When FePd3Ni2 (P2/m) is calculated with DFT (r2SCAN), the density of states within about 0.4 eV of the Fermi level is 0.785 states/eV per atom, the spin polarisation near the Fermi level is -66.90 %, the shear modulus (Hill average) is 77.96 GPa, the Young's modulus (Hill average) is 205.7 GPa, the largest spin moment on one atom is 3.477 μB and the Poisson's ratio (Hill average) is 0.319.
We ran MACE-MPA-0 (machine-learned potential) on the CdInPSe(11-20) surface (R3m) (thickness t = 10.5 Å) and found that its surface energy is 0.40 J/m².
When HfV2B6 (P6/mmm) is calculated with SevenNet-l3i5 (machine-learned potential), the elastic constant C44 is 122.9 GPa, the Poisson's ratio (Hill average) is 0.274, the longitudinal speed of sound in a polycrystal is 8.001 km/s, the transverse speed of sound in a polycrystal is 4.465 km/s and the elastic Debye temperature is 722.0 K.
We ran DFT (r2SCAN) on AgCuF3 (Pnma) (remark: doubtful: it relaxed to a cell whose proportions differ from the given one's by over 8%) and found that its largest spin moment on one atom is 0.785 μB.
When Zr2FeSi2 (C2/m) is calculated with DFT (r2SCAN), the density of states within about 0.4 eV of the Fermi level is 0.551 states/eV per atom.
We ran r2SCAN+SOC on substitutional vanadium on the W site in Ta2W2Mo (R-3m) (1/14 substitution) (remark: doubtful: it includes the strain energy of another functional's geometry) and found that its substitution energy is 0.25 eV.
When the Co2SnGe(0 0 1) surface (P21/c) (thickness t = 13.4 Å) is calculated with HISS, the theoretical band gap is 0.00 eV.
When the ZrTiN(0 0 1) surface (C2/m) (thickness t = 19.7 Å) is calculated with DFT (r2SCAN), the density of states within about 0.2 eV of the Fermi level is 0.794 states/eV per atom.